First-principles data

Compound & Space group & System & Method & Remark & Result & experiment \\
\hline
tetragonal SnPtBaGe$_{2}$ & #107 & neutral Ge antisite on the Pt site, 25-atom cell & r²SCAN & - & average outward displacement of the defect's nearest neighbors 0.132 Å; maximum atomic displacement in the host lattice 0.142 Å & - \\
Al$_{2}$NiPt & - & thin (110)-oriented layer, about 8 Å thick & PBEsol & - & unit-cell parameter a 4.201 Å; unit-cell parameter b 5.942 Å; mean NN distance 2.496 Å; z$_{max}$ − z$_{min}$ of the atomic positions 6.438 Å & - \\
monoclinic Pb$_{5}$STe$_{4}$ & #12 & - & LDA & doubtful & direction-averaged hole mass m$_{h}$ (harmonic mean) 0.126 m₀ & - \\
trigonal RhBa$_{2}$(11$\bar{2}$0) surface & #164 & 6.6 Å film & HSE06 & - & theoretical band gap 0.00 eV & - \\
BiSeBr & - & neutral Bi antisite on the Br site in a sheet, 36-atom cell & sX-LDA & doubtful & ionization potential (IP) 6.11 eV & - \\
tetragonal FeRuY$_{2}$Si$_{2}$ & #115 & Ge substitutional on Si, 1 in 8 & r2SCAN+SOC & - & density of states within about 0.4 eV of the Fermi energy 0.702 states/eV per atom & - \\
tetragonal Mn$_{2}$YGe$_{2}$ & #139 & neutral vacant Y site, 25-atom cell & HSE06 & - & density of states within about 0.4 eV of the Fermi energy 0.264 states/eV per atom; spin polarization around the Fermi energy -16.94 %; total spin moment per cell 40.09 μ_B; maximum local spin moment 4.123 μ_B & - \\
trigonal CrRbSe$_{2}$(11$\bar{2}$0) surface & #164 & 3.8 Å film & r²SCAN & doubtful & work function φ 3.26 eV & - \\
rhombohedral Al$_{4}$Pt$_{3}$Rh & #146 & Pd substitutional on Pt, 1 in 12 & MS1 & doubtful: it includes the strain energy of another functional's geometry & substitutional energy 0.16 eV & - \\
Al7P2As3Sb2 & R3m & neutral As vacancy (site 3 of 3), 56-atom cell & TASK & doubtful: the moment doesn't fit the electron count, so bands are partly filled on this k-mesh & total spin moment per cell 1.523 μ_B; maximum local spin moment 0.091 μ_B & - \\
Pb4SnSSe4 & C2/m & (110) surface, 8.1 Å film & rev-vdW-DF2 & doubtful: it includes the strain energy of another functional's geometry & γ$_{surf}$ 0.52 J m⁻² & - \\
tetragonal Pd$_{4}$Cr(001) surface & #87 & 7.7 Å film & r2SCAN+rVV10 & not the ground state & density of states within about 0.2 eV of the Fermi energy 1.070 states/eV per atom; spin polarization around the Fermi energy 63.68 %; maximum local spin moment 3.772 μ_B & - \\
CaCdPH & P63mc & neutral H vacancy, 32-atom cell, from the pure elements & HSE06 & doubtful: it includes the strain energy of another functional's geometry & formation enthalpy 0.77 eV & - \\
monoclinic Al$_{6}$CuNi$_{2}$Rh$_{3}$(001) surface & #12 & 6.2 Å film & PBEsol & - & γ$_{surf}$ 1.78 J m⁻² & - \\
monoclinic TiZr$_{2}$N$_{2}$ & #12 & - & LDA & doubtful: it includes the strain energy of another functional's geometry & formation enthalpy -1.82 eV/atom & - \\
hexagonal Pt$_{2}$YGe & #194 & - & r2SCAN+SOC & - & density of states within about 0.4 eV of the Fermi energy 0.376 states/eV per atom & - \\
monoclinic CoGe$_{2}$(100) surface & #12 & 14.4 Å film & PBEsol & - & γ$_{surf}$ 1.25 J m⁻² & - \\
orthorhombic SnSi$_{5}$ & #36 & neutral Sn self-interstitial, 36-atom cell, Sn-rich & r2SCAN+SOC & doubtful: it includes the strain energy of another functional's geometry & formation enthalpy 1.68 eV & - \\
tetragonal Bi$_{2}$InTi$_{5}$(101) surface & #140 & 12.0 Å film & PBEsol & - & γ$_{surf}$ 1.34 J m⁻² & - \\
SrGa6 & P4/nbm & - & HSE06 & - & theoretical band gap 0.00 eV & - \\
ceria (CeO$_{2}$) & #225 & (110) slab, 9.5 Å film & SevenNet-l3i5+D3(BJ) (machine-learned potential) & - & γ$_{surf}$ 1.37 J m⁻² & CeO2 (Fm-3m): mean surface energy 1.16 J/m² (surface enthalpy, anhydrous surface, averaged over facets, calorimetry on nanoparticles) \\
Nb4CrN5 & I4/m & (100) surface, 13.7 Å film & r²SCAN & - & density of states within about 0.2 eV of the Fermi energy 0.342 states/eV per atom; spin polarization around the Fermi energy 3.28 % & - \\
rhombohedral InSbTe$_{2}$(10$\bar{1}$0) surface & #166 & 3.8 Å film & PBEsol & - & theoretical band gap 0.00 eV & - \\
monoclinic BiIrSb & #14 & - & HSE06 & - & theoretical band gap 0.23 eV & - \\
K2Po & Fm-3m & (111) surface, 4.8 Å film & r²SCAN & - & γ$_{surf}$ 0.15 J m⁻² & - \\
orthorhombic PtMoHf$_{2}$Si$_{2}$ & #26 & Sn substitutional on Si (site 1 of 2), 1 in 8 & r2SCAN+SOC & doubtful: it includes the strain energy of another functional's geometry & substitutional energy 1.60 eV & - \\
monoclinic In$_{2}$Pt$_{2}$Sr & #12 & - & MACE-MPA-0 (machine-learned potential) & - & V/N 24.8 Å3/atom & - \\
tetragonal Pd$_{5}$YMgAsP & #99 & - & PBEsol & - & longitudinal acoustic velocity (polycrystalline average) 4.845 km/s; S-wave velocity of the polycrystalline material 2.288 km/s; Θ$_{D}$ (elastic) 304.0 K & - \\
La4Ag3Au & Pm & - & r²SCAN & - & V/N 28.3 Å3/atom & - \\
SrCuTaS4 & P21/m & (010) surface, 8.3 Å film & r²SCAN & - & ionization potential (IP) 5.85 eV & - \\
PtAg2 & P2/m & - & r2SCAN+SOC & - & V/N 16.4 Å3/atom & - \\
tetragonal GaRuV & #107 & Mn substitutional on vanadium, 1 in 9 & PBEsol & - & density of states within about 0.4 eV of the Fermi energy 0.652 states/eV per atom; spin polarization around the Fermi energy 1.01 %; total spin moment per cell 0.975 μ_B; maximum local spin moment 1.810 μ_B & - \\